When ordered Sn₀.₅Si₀.₅O₂ [No. 164] is calculated with DFT-PBE, the mean atomic volume is 22 A^3/atom.

We ran DFT-PBEsol on In₂GaAsSb₂ [No. 44] (+3.6% biaxial strain in the (010) plane) and found that its mean atomic volume is 32 A^3/atom.

When ordered CsSnCl₁.₅Br₁.₅ [No. 99] (+1.6% uniaxial strain along [100]) is calculated with SevenNet-l3i5 (machine-learned potential), the mean atomic volume is 39 A^3/atom.

When Hf2GeSiO8 [I-4] (-0.8% biaxial strain in the (001) plane) is calculated with SevenNet-l3i5 (machine-learned potential), the mean atomic volume is 10 A^3/atom.

When VGeSi [No. 43] (+1.5% uniaxial strain along [100]) is calculated with DFT (r2SCAN), the mean atomic volume is 14 A^3/atom.

We ran RPBE on ordered Mg₀.₅Zn₀.₂₅Cd₀.₂₅O [No. 115] (-1% uniaxial strain along [110]) and found that its mean atomic volume is 14 A^3/atom.

When LiCuIn2Te4 [I-4] is calculated with PET-OMAD-S (machine-learned potential), the mean atomic volume is 31 A^3/atom.

We ran DFT (r2SCAN) on ordered Hf₀.₂₅Ti₀.₇₅N [No. 65] and found that its mean atomic volume is 10 A^3/atom.

We ran DFT-PBEsol on TaNbO₅ [No. 12] (at 4 GPa) and found that its mean atomic volume is 14 A^3/atom.

When NbVSe₄ [No. 187] is calculated with DFT (LDA), the mean atomic volume is 20 A^3/atom.

We ran MACE-MPA-0 (machine-learned potential) on Ti₃Ta₃Al₂C₄ [No. 164] (+1.2% biaxial strain in the (0001) plane) and found that its mean atomic volume is 13 A^3/atom.

When AlVTe₄ [No. 82] is calculated with DFT-PBEsol, the mean atomic volume is 31 A^3/atom.